With DFT (r2SCAN), we obtain for ZrAuSb (space group Pnma) (remark: without LO-TO splitting) a maximum zone-center phonon frequency (no LO-TO splitting) of 184 cm^-1. Calculations on rhombohedral SrMgPt4Sn2 (space group R-3m) with SevenNet-l3i5 (machine-learned potential) (remark: without LO-TO splitting) yield a maximum zone-center phonon frequency (no LO-TO splitting) of 287 cm^-1. Calculations on rhombohedral COTe (space group R3m) (+2% uniaxial strain along [11-20]) with PET-OMat-S+D3(BJ) (machine-learned potential) (remark: without LO-TO splitting) yield a maximum zone-center phonon frequency (no LO-TO splitting) of 1950 cm^-1. With PET-OMAD-S (machine-learned potential), we obtain for tetragonal CuAsSe4 (space group I-4) (remark: without LO-TO splitting) a maximum zone-center phonon frequency (no LO-TO splitting) of 260 cm^-1. Calculations on ScGa3Al2N6 (space group C222) with DFT (PBEsol) (remark: without LO-TO splitting) yield a maximum zone-center phonon frequency (no LO-TO splitting) of 720 cm^-1. Calculations on orthorhombic Nb9Cu (space group Cmmm) with PET-OMat-S (machine-learned potential) (remark: without LO-TO splitting) yield a maximum zone-center phonon frequency (no LO-TO splitting) of 220 cm^-1. Calculations on rhombohedral Fe4ZnGa3 (space group R-3m) with PET-OMat-S (machine-learned potential) (remark: without LO-TO splitting) yield a maximum zone-center phonon frequency (no LO-TO splitting) of 268 cm^-1. With MACE-MPA-0 (machine-learned potential), we obtain for tetragonal WCo3Ni4 (space group I4/mmm) (remark: without LO-TO splitting) a maximum zone-center phonon frequency (no LO-TO splitting) of 238 cm^-1. Calculations on an atomically thin sheet of TiSSe (+2% uniaxial strain in its plane, at right angles to a shortest lattice vector) with DFT (PBEsol) (remark: without LO-TO splitting) yield a maximum zone-center phonon frequency (no LO-TO splitting) of 364 cm^-1. With MACE-MPA-0 (machine-learned potential), we obtain for orthorhombic La2PdCuSi4 (space group Amm2) (remark: without LO-TO splitting) a maximum zone-center phonon frequency (no LO-TO splitting) of 343 cm^-1. With PET-OMat-S (machine-learned potential), we obtain for tetragonal WFe2Ni5 (space group I4/mmm) (remark: without LO-TO splitting) a maximum zone-center phonon frequency (no LO-TO splitting) of 281 cm^-1. Calculations on V6InSn (space group Pm-3) with SevenNet-l3i5 (machine-learned potential) (remark: without LO-TO splitting) yield a maximum zone-center phonon frequency (no LO-TO splitting) of 231 cm^-1.